compound  symmetry  system  method  remark  result
N substituting for O in a stack of amorphous ZrO2 sandwiched between TiN(001) electrodes  -  site coordinated to 1 Ti and 3 Zr, 2.1 Å from the electrode's surface plane at interface 1, 8.6×10¹³ cm⁻²  r2SCAN  one site in one model; includes another atom's leaving its site  number of Bader electrons that the electrode gains from the defect 0.26; length of the N atom's shortest bond, to Ti 2.1 Å; Bader charge of the N atom -1.70 e
InGaZnO4 in a low-density amorphous state at 5.24 g/cm³  -  O atom (neighbours Zn at 1.88 Å (which has 4 O), Zn at 2.01 Å (4 O), Zn at 2.09 Å (4 O), In at 2.20 Å (5 O)), quenched structure 3, no defects, broadening of 1 eV, energy axis shifted so the ZnO peak matches experiment  r²SCAN with a full core hole  not checked against measurements; a learned potential made the glass  peak cross-section of the O K-edge absorption (the only peak) 1.08 Mb
Bi at the Σ17 (410)[001] symmetric tilt grain boundary in fcc Cu  -  substituting for Cu 2.2 Å from the boundary plane, one solute atom per 0.79 nm²  r2SCAN  this method missed its lab check  segregation energy from a substitutional site in bulk Cu (negative if bound) -0.68 eV
dissociative (e,2e) reaction of gas-phase ZrCl leading to Cl⁺ and atomic Zr  -  -  CCSD(T)//ωB97X-D3(BJ)  not checked against measurements; a ground state's spin is unsure; an atom's spin-orbit lowering may be too small  thermochemical threshold energy at 0 K 17.38 eV
Al (aluminium)  Fm-3m  freestanding nanowire (growth direction [110], diameter 2.66 nm), 99 atoms/cell, 300 K, I ∥ wire axis  r2SCAN  not checked against measurements; the k-mesh may miscount a channel  ballistic conductance 64.8 G₀; ballistic conductance per cross-sectional area 0.902 ×10¹⁵ S/m²; ratio to the bulk's ballistic conductance per area 0.657; ratio to the bulk's conductivity (at the same constant relaxation time) 0.462
the gas-phase ion-pair formation e⁻ + Nb(NtBu)(NEt2) → Nb(NtBu)⁻ + NEt2⁺ (rearranged) + e⁻  -  -  PBE0-D3(BJ)//ωB97X-D3(BJ)  not checked against measurements; a ground state's spin is unsure  thermochemical threshold energy at 0 K 7.62 eV
In-Ga-O in the amorphous phase (In:Ga at. ratio 1:5)  -  Ga atom (bonded to 5 O; 3.44 Å from the defect) at an O vacancy (charge 0; the missing O was bonded to 4 Ga; nearest metals Ga at 1.3 Å, Ga at 1.6 Å, Ga at 2.3 Å, Ga at 2.3 Å and Ga at 3.4 Å)  r2SCAN  not checked against measurements; a learned potential made the glass; with the core hole its sign may differ  initial-state Ga 1s binding-energy shift (relative to its element's mean in the defect-free film) 0.12 eV; initial-state Ga 1s binding-energy shift (relative to the same atom without the defect) 0.07 eV
uncovered, distorted (100) face of TaN in its cubic phase  -  Al atom (bonded to 3 Cl, and to N of the surface) of intact adsorbed AlCl3, at a coverage of 0.65/nm²  PBEsol ΔSCF on r²SCAN+rVV10 geometries  not checked against measurements; the thin slab distorts; the surface is metastable, as it has a lower form; the slab is probably too thin, so it may be 0.4 eV off  core-level Al 2p3/2 binding-energy shift (relative to Al bonded to 3 Cl in gaseous AlCl3, after adding the adsorbate-free surface's work function) -3.79 eV
InF3(01-12)  -  reaction In* + 3 F* + H2(g) → In vacancy + InHF2(g) + HF(g) at a top In atom (originally bonded to 6 F), periodic surface cell, 1.17 nm² in area  rev-vdW-DF2//r²SCAN+rVV10  r2SCAN+rVV10 missed its lab check on which materials etch  overall reaction energy per atom removed 4.33 eV
self-supporting (001)-cut sheet of tetragonal anatase (I41/amd) TiO2 made up of 6 layers of cations  -  2×2 slab, coverage of 1 NH3 per 57 Å² on each face  r²SCAN+rVV10  not checked against measurements; sensitive to the arrangement of H  magnitude of the difference between its faces' vacuum levels 0.00 eV; change in ionisation energy from the bare film (from the bulk band edge, mean of both faces) 0.88 eV
H at the coincidence interface of Ru(0001) with TiN(001)  -  one solute atom per 1.01 nm², matched at 16:11 surface cells, rotated by 4.3°, TiN strained by 3.1% and -0.2%  PBEsol  the same calculation in r2SCAN missed its lab check; an idealized interface, with no sites tried inside the TiN  Rice-Wang change in the work of separation per solute atom (negative if embrittling) (solute on the TiN fracture surface) 0.44 eV
bare (001)-oriented C54 TiSi2 compared to amorphous HfO2 having 6.7 OH sites per square nanometer  -  initial uptake of tetrakis(tert-butoxo)hafnium with no inhibitor, precursor partial pressure 10 Pa  transition-state theory on rev-vdW-DF2//r²SCAN+rVV10 (no better than guessing on published processes)  this method missed its lab check on sticking probabilities; first steps on ideal surfaces, not a film's selectivity; one patch of a glass that a learned potential made; the slab has a lower form; this approach missed its lab check on selectivity; uptake on TiSi2(001) may be too high  log10 of the uptake rate on TiSi2(001) over that on HfO2 (150 °C) 0.0; log10 of the uptake rate on TiSi2(001) over that on HfO2 (250 °C) 0.0; log10 of the uptake rate on TiSi2(001) over that on HfO2 (350 °C) 0.3
H-transfer step from adsorbed CH3N(CH2)CHCN(CH3)CH3 to the Co(0001) surface, CH3N(CH2)CHCN(CH3)CH3* → CH3N(CH)CHCN(CH3)CH3* + H*  -  -  harmonic transition-state theory on rev-vdW-DF2  this method missed its lab check on barriers  log10 of the forward rate constant in s⁻¹ (200 °C) 8.8; log10 of the forward rate constant in s⁻¹ (300 °C) 9.6; log10 of the forward rate constant in s⁻¹ (400 °C) 10.1; log10 of the backward rate constant in s⁻¹ (300 °C, per site at unit coverages) 7.9
gas-phase reaction SiMe3(OEt) + H2O → SiMe3(OH) + EtOH  -  -  PBE0-D3(BJ)  not checked against measurements; the barrier from the reactants' complex may be much higher  activation enthalpy at 298 K (one step, from separated reactants) 116.9 kJ/mol; activation entropy at 298 K and 1 bar (one step, from separated reactants) -161 J/(mol K)
GaAs (gallium monoarsenide)  -  V_As–N_As, charge 0, spin 1/2, about C1 symmetry, nucleus: N with 4 Ga at 2.04 to 2.07 Å, part of the defect, 2.07 Å from the atom with the most spin  r²SCAN on HSE06 geometries  this charge is never the stable one  quadrupole coupling eQVzz/h of ¹⁴N -0.49 MHz; net spin on the atom (in its Voronoi cell) 0.079 electrons
alpha-quartz silicon(IV) oxide  -  N_O–C_Si, charge -1, atom: N with 1 C at 1.32 Å and 1 Si at 1.63 Å, part of the defect  r²SCAN ΔSCF  such values missed their lab check  core-level N 1s binding-energy shift (relative to N on O's site at charge -1) 0.86 eV; initial-state part of the N 1s shift (relative to N on O's site at charge -1) 0.70 eV; final-state (screening) part of the N 1s shift (relative to N on O's site at charge -1) 0.16 eV
clean β-Si3N4(0001) surface  -  surface Si atom (bonded to 3 N, and to C of the adsorbate; 0.2 Å below the adsorbate-free surface's top heavy atom; one of 2 alike) beside reacted AlMe2Cl (split into Al (on N), 2 × CH3 (on Si) and Cl (on Si)), at a coverage of 0.67/nm²  r²SCAN on r²SCAN+rVV10 geometries  the surface is metastable, as it has a lower form; other products may be lower  Bader charge of Si (ground state) 2.98 e; Bader charge of Si (with the core hole, counting its charge) 2.59 e
monoclinic gallia  -  V_Ga–Ge_Ga, q = -1, S = 1/2, at the Ga site with 4 O neighbors (avg. 1.84 Å) and the Ga site with 4 O neighbors (avg. 1.84 Å), approximately Cs symmetry  HSE06  this charge is never the stable one  net spin on all the Ga atoms -0.02 electrons; net spin on all the Ge atoms 0.00 electrons; net spin on all the O atoms 1.02 electrons
gaseous PdCp  -  name: (cyclopentadienyl)palladium  ωB97X-D3(BJ)  a structure keeps a stray imaginary mode  zero-point energy 2.203 eV
In-Ga-Zn oxide (amorphous, 5:1:3 metal atomic ratio)  -  O atom (bonded to 2 In and 1 Ga; 1.57 Å from the defect) at interstitial H (charge -1; as a hydroxyl; nearest metals Zn at 2.5 Å, Zn at 2.6 Å, Zn at 2.6 Å, In at 2.9 Å and In at 2.9 Å)  r2SCAN  not checked against measurements; a learned potential made the glass; metals trap two of the electrons, and in HSE06 such forms are almost never as stable as charge +1; includes a lasting rearrangement of the glass; without the cell's charged background, about 0.2 eV higher per unit of positive charge; with the core hole its sign may differ  initial-state O 1s binding-energy shift (relative to its element's mean in the defect-free film) -0.20 eV; initial-state O 1s binding-energy shift (relative to the same atom without the defect) 0.04 eV
Nb on Mo's site in free-standing monolayer MoS2 (2H) under 4% biaxial tension  -  -  HSE06  not checked against measurements  formation energy when neutral (from bcc Nb and bcc Mo) -0.97 eV
amorphous In-Ga-Zn oxide (In:Ga:Zn = 4:1:1)  -  O atom (bonded to 3 In and 1 Zn; 3.20 Å from the defect) at interstitial H (charge +1; as a hydroxyl; nearest metals Ga at 2.5 Å, In at 2.5 Å, In at 2.5 Å, Zn at 2.7 Å and In at 3.3 Å)  r2SCAN  such values missed their lab check; a learned potential made the glass  quadrupole coupling C_Q of ¹⁷O -1.31 MHz; field-gradient asymmetry η 0.47
gaseous Ir(CH2CHCH2)(SiH3)2(CO)3  -  -  ωB97X-D3(BJ)  -  dipole moment 2.42 D
bare W(110)  -  reaction Si(nBu)(OH)3 → C4H11O3Si* + H* (by C-H scission; Si(nBu)(OH)3 = butyltrihydroxysilane), 1.13 nm² cell  r²SCAN+rVV10  crowded by its periodic images  C-H distance at the transition state (a bond that the reaction breaks) 1.47 Å; lower bound on the transition state's imaginary frequency 955 cm-1